Calculated properties

the W-Os-Ga-Sn compound W2Os4GaSn in P4/mmm, No. 123 was studied in r2SCAN-L (remark: doubtful: it includes the strain energy of another functional's geometry), where its ΔH_mix relative to WOs2Ga (P4/mmm) and WOs2Sn (P4/mmm) equals 19.18 meV atom⁻¹.